Calculated properties

[HSE06] monoclinic HfO2 (space group P2_1/c), W-Mg pair (WHf–MgHf), charge +1, spin 1/2, about C1 symmetry, nucleus: O with 3 Hf at 2.04 to 2.18 Å, 2.75 Å from the atom with the most spin (remark: this charge is never the stable one): isotropic hyperfine interaction with the oxygen-17 nucleus = -8.49 MHz, electron–nuclear dipolar coupling constant T for ¹⁷O (A∥ = A_iso + 2T) = -6.92 MHz, CQ(¹⁷O) = 1.25 MHz, EFG asymmetry (Vxx − Vyy)/Vzz = 0.85, ∫(ρ↑ − ρ↓) dV over the atom's Voronoi cell = 0.038 electrons, net s-electron spin within the atom's projector augmented-wave sphere = 0.001 electrons
[r²SCAN on HSE06 geometries] monoclinic ZrO2 (space group P2_1/c), La-La pair (LaZr–LaZr), charge -1, spin 1/2, about C1 symmetry, nucleus: O with 2 Zr at 2.09 to 2.15 Å and 2 La at 2.39 to 2.40 Å, 2.52 Å from the atom with the most spin (remark: this charge is never the stable one; in a test radical the isotropic part was over 25% off the all-electron value): isotropic hyperfine interaction with the oxygen-17 nucleus = -10.0 MHz, electron–nuclear dipolar coupling constant T for ¹⁷O (A∥ = A_iso + 2T) = -10.9 MHz
[r²SCAN on HSE06 geometries] alpha-Al2O3 (space group R-3c), Y-C pair (YAl–CO), charge -1, spin 1/2, about C1 symmetry, nucleus: O with 4 Al at 1.85 to 1.96 Å, 2.65 Å from the atom with the most spin (remark: in a test radical the isotropic part was over 25% off the all-electron value): isotropic hyperfine interaction with the oxygen-17 nucleus = -25.2 MHz, electron–nuclear dipolar coupling constant T for ¹⁷O (A∥ = A_iso + 2T) = -4.57 MHz
[DD-PBE0 on HSE06 geometries] alpha-quartz SiO2, Ga-As pair (GaSi–AsSi), charge +1, spin 1/2, about C1 symmetry, nucleus: O with 2 Si at 1.59 to 1.63 Å, 2.55 Å from the atom with the most spin (remark: HSE06, which gave the structure, may spread the hole too far): isotropic hyperfine interaction with the oxygen-17 nucleus = -10.9 MHz, electron–nuclear dipolar coupling constant T for ¹⁷O (A∥ = A_iso + 2T) = -6.97 MHz, CQ(¹⁷O) = -5.27 MHz, ∫(ρ↑ − ρ↓) dV over the atom's Voronoi cell = 0.034 electrons
[PBEsol on HSE06 geometries] HfZrO4 (space group Pc), N on O's site next to Y on Zr's site, polar orthorhombic phase, Hf and Zr in alternate (001) planes, charge +1, spin 1/2, on the O site with 2 Hf and 1 Zr at a mean 2.11 Å, about C1 symmetry, nucleus: O with 2 Hf at 2.06 to 2.24 Å, 1 Zr at 2.15 Å and 1 Y at 2.34 Å, 2.77 Å from the atom with the most spin: isotropic hyperfine interaction with the oxygen-17 nucleus = -2.70 MHz, electron–nuclear dipolar coupling constant T for ¹⁷O (A∥ = A_iso + 2T) = -2.49 MHz, CQ(¹⁷O) = 1.17 MHz, ∫(ρ↑ − ρ↓) dV over the atom's Voronoi cell = 0.013 electrons
[r²SCAN on HSE06 geometries] HfSiO4 (space group I41/amd), Ni on Hf's site, charge 0, spin 1, about C1 symmetry, nucleus: O with 1 Si at 1.61 Å, 1 Ni at 2.05 Å and 1 Hf at 2.21 Å, 2.05 Å from the atom with the most spin (remark: in a test radical the isotropic part was over 25% off the all-electron value): isotropic hyperfine interaction with the oxygen-17 nucleus = -26.3 MHz, electron–nuclear dipolar coupling constant T for ¹⁷O (A∥ = A_iso + 2T) = -4.06 MHz
[HSE06] rutile GeO2 (space group P42/mnm), Ir on Ge's site, charge +1, spin 1, about D2h symmetry, nucleus: O with 3 Ge at 1.88 to 1.92 Å, 3.46 Å from the atom with the most spin, mean of 4 alike: isotropic hyperfine interaction with the oxygen-17 nucleus = -1.85 MHz, electron–nuclear dipolar coupling constant T for ¹⁷O (A∥ = A_iso + 2T) = -0.48 MHz, CQ(¹⁷O) = 8.07 MHz, EFG asymmetry (Vxx − Vyy)/Vzz = 0.07, ∫(ρ↑ − ρ↓) dV over the atom's Voronoi cell = 0.004 electrons, spin-up minus spin-down p occupation in the atom's PAW sphere = 0.004 electrons
[HSE06] ZnO, vacancy-S pair (VZn–SO), charge -1, spin 1/2, about Cs symmetry, nucleus: O with 4 Zn at 1.96 to 1.98 Å, 3.48 Å from the atom with the most spin, mean of 2 alike (remark: this charge is never the stable one): isotropic hyperfine interaction with the oxygen-17 nucleus = -2.52 MHz, electron–nuclear dipolar coupling constant T for ¹⁷O (A∥ = A_iso + 2T) = -2.71 MHz, CQ(¹⁷O) = -0.48 MHz, EFG asymmetry (Vxx − Vyy)/Vzz = 0.16, ∫(ρ↑ − ρ↓) dV over the atom's Voronoi cell = 0.015 electrons, spin-up minus spin-down p occupation in the atom's PAW sphere = 0.013 electrons
[r²SCAN on HSE06 geometries] hexagonal La2O3 (space group P-3m1), Ge-F pair (GeLa–FO), charge -1, spin 1/2, on the O site with 4 La at a mean 2.39 Å, about C1 symmetry, nucleus: O with 5 La at 2.39 to 2.85 Å, 3.44 Å from the atom with the most spin (remark: this charge is never the stable one; in a test radical the isotropic part was over 25% off the all-electron value): isotropic hyperfine interaction with the oxygen-17 nucleus = -10.3 MHz, electron–nuclear dipolar coupling constant T for ¹⁷O (A∥ = A_iso + 2T) = -2.59 MHz
[r²SCAN on HSE06 geometries] rutile TiO2 (space group P42/mnm), Zn on Ti's site, charge -1, spin 1/2, about Cs symmetry, nucleus: O with 3 Ti at 1.91 to 2.04 Å, 2.77 Å from the atom with the most spin, mean of 2 alike (remark: this charge is never the stable one; in a test radical the isotropic part was over 25% off the all-electron value): isotropic hyperfine interaction with the oxygen-17 nucleus = -4.26 MHz, electron–nuclear dipolar coupling constant T for ¹⁷O (A∥ = A_iso + 2T) = -4.30 MHz
[r²SCAN on HSE06 geometries] MgO (space group Fm-3m), Sc on Mg's site next to Sc on Mg's site, charge +1, spin 1/2, about D2h symmetry, nucleus: O with 6 Mg at 2.06 to 2.11 Å, 4.73 Å from the atom with the most spin, mean of 4 alike (remark: in a test radical the isotropic part was over 25% off the all-electron value): isotropic hyperfine interaction with the oxygen-17 nucleus = -0.66 MHz, electron–nuclear dipolar coupling constant T for ¹⁷O (A∥ = A_iso + 2T) = -0.10 MHz
[r²SCAN on HSE06 geometries] tetragonal SrTiO3, Mn at the Ti position (MnTi), charge -2, spin 5/2, about Ci symmetry, nucleus: O with 1 Ti at 1.81 Å, 1 Mn at 2.08 Å and 4 Sr at 2.66 to 2.85 Å, 2.08 Å from the atom with the most spin, mean of 6 alike (remark: some of the distortion may be the host's own; in a test radical the isotropic part was over 25% off the all-electron value): isotropic hyperfine interaction with the oxygen-17 nucleus = -10.8 MHz, electron–nuclear dipolar coupling constant T for ¹⁷O (A∥ = A_iso + 2T) = -1.02 MHz